Calculated properties

1. monoclinic AlCoCl₆ in C2, no. 5, isolated sheet, 1L nanosheet: rVV10 formation energy per atom -1.2 eV per atom